DFT results

a-HfO₂ covered by largely disordered Tl, with 4.5 O/nm² at the interface by DFT (r2SCAN) (remark: a learned potential made the glass; this method failed its lab check) => WF_eff 4.964 eV
a-Al₂O₃ covered by crystalline MoVN₂, with 7 O/nm² at the interface by DFT (r2SCAN) (remark: a learned potential made the glass; this method failed its lab check) => WF_eff 6.075 eV
a-HfO₂ covered by crystalline Zr₃MoN₄ by DFT (r2SCAN) (remark: a learned potential made the glass; this method failed its lab check) => WF_eff 3.477 eV
a-HfO₂ covered by CaHf by DFT (r2SCAN) (remark: a learned potential made the glass; this method failed a lab check: effective work function on HfO₂) => WF_eff 3.257 eV
a-HfO₂ covered by crystalline ReRu, with 7 O/nm² at the interface by DFT (r2SCAN) (remark: a learned potential made the glass; this method failed its lab check) => WF_eff 5.165 eV
crystalline Ti3ZrN4 on amorphous Al2O3 with 4.5 O/nm² between them by DFT (r2SCAN) (remark: a learned potential made the glass; this method failed its lab check) => WF_eff 4.820 eV
a-ZrO₂ covered by Ir₃Ni by DFT (r2SCAN) (remark: a learned potential made the glass; this method failed a lab check: effective work function on HfO₂) => WF_eff 4.766 eV
a-HfO₂ covered by crystalline TiZrC₂, with 4.5 O/nm² at the interface by DFT (r2SCAN) (remark: a learned potential made the glass; this method failed its lab check) => WF_eff 3.381 eV
a-ZrO₂ covered by crystalline Ta₃Pd by DFT (r2SCAN) (remark: a learned potential made the glass; this method failed its lab check) => WF_eff 3.729 eV
Ta3Sb on amorphous Al2O3 by DFT (r2SCAN) (remark: a learned potential made the glass; this method failed a lab check: effective work function on HfO₂) => WF_eff 4.153 eV
largely disordered Ag3La on amorphous ZrO2 by DFT (r2SCAN) (remark: a learned potential made the glass; this method failed its lab check) => WF_eff 3.531 eV
a-Al₂O₃ covered by crystalline Re₃Ni, with 2 O/nm² at the interface by DFT (r2SCAN) (remark: a learned potential made the glass; this method failed its lab check) => WF_eff 4.737 eV
a-HfO₂ covered by crystalline Ti₃Nb, with 7 O/nm² at the interface by DFT (r2SCAN) (remark: a learned potential made the glass; this method failed its lab check) => WF_eff 3.813 eV
Al3Cd on amorphous ZrO2 by DFT (r2SCAN) (remark: a learned potential made the glass; this method failed a lab check: effective work function on HfO₂) => WF_eff 3.611 eV
a-SiO₂ covered by Hf₃Ru by DFT (r2SCAN) (remark: a learned potential made the glass) => WF_eff 3.807 eV, work function of the metal surface exposed by separating the interface 3.410 eV, unrelaxed W_ad 2.825 J m⁻²
a-ZrO₂ covered by crystalline W₃Al, with 2 O/nm² at the interface by DFT (r2SCAN) (remark: a learned potential made the glass; this method failed its lab check) => WF_eff 3.988 eV
a-ZrO₂ covered by crystalline IrPt by DFT (r2SCAN) (remark: a learned potential made the glass; this method failed its lab check) => WF_eff 4.967 eV
a-Al₂O₃ covered by crystalline Zr, with 7 O/nm² at the interface by DFT (r2SCAN) (remark: a learned potential made the glass; this method failed its lab check) => WF_eff 3.472 eV
crystalline Pb on amorphous HfO2 by DFT (r2SCAN) (remark: a learned potential made the glass; this method failed its lab check) => WF_eff 4.078 eV
a-Al₂O₃ covered by crystalline RuW, with 4.5 O/nm² at the interface by DFT (r2SCAN) (remark: a learned potential made the glass; this method failed its lab check) => WF_eff 4.942 eV
a-Al₂O₃ covered by crystalline Mo₃Ta by DFT (r2SCAN) (remark: a learned potential made the glass; this method failed its lab check) => WF_eff 4.141 eV
Sr3Ni on amorphous ZrO2 by DFT (r2SCAN) (remark: a learned potential made the glass; this method failed a lab check: effective work function on HfO₂) => WF_eff 3.536 eV
crystalline TaYN2 on amorphous ZrO2 with 2 O/nm² between them by DFT (r2SCAN) (remark: a learned potential made the glass; this method failed its lab check) => WF_eff 3.433 eV
crystalline W3Rh on amorphous HfO2 with 2 O/nm² between them by DFT (r2SCAN) (remark: a learned potential made the glass; this method failed its lab check) => WF_eff 4.261 eV
a-HfSiO₄ covered by crystalline RuTa, with 7 O/nm² at the interface by DFT (r2SCAN) (remark: a learned potential made the glass; this method failed its lab check) => WF_eff 4.609 eV
a-Al₂O₃ covered by largely disordered AuLa by DFT (r2SCAN) (remark: a learned potential made the glass; this method failed its lab check) => WF_eff 3.485 eV
a-HfSiO₄ covered by Ti₃Hf by DFT (r2SCAN) (remark: a learned potential made the glass; this method failed a lab check: effective work function on HfO₂) => WF_eff 3.902 eV
a-SiO₂ covered by Zr₃Cu by DFT (r2SCAN) (remark: a learned potential made the glass) => WF_eff 3.518 eV, work function of the metal surface exposed by separating the interface 3.481 eV
a-HfSiO₄ covered by BaMg by DFT (r2SCAN) (remark: a learned potential made the glass; this method failed a lab check: effective work function on HfO₂) => WF_eff 3.620 eV
crystalline Ag on amorphous HfO2 with 7 O/nm² between them by DFT (r2SCAN) (remark: a learned potential made the glass; this method failed its lab check) => WF_eff 6.389 eV
a-HfO₂ covered by crystalline HfNbC₂, with 7 O/nm² at the interface by DFT (r2SCAN) (remark: a learned potential made the glass; this method failed its lab check) => WF_eff 3.927 eV
a-Al₂O₃ covered by crystalline Nb₃Tc, with 7 O/nm² at the interface by DFT (r2SCAN) (remark: a learned potential made the glass; this method failed its lab check) => WF_eff 4.586 eV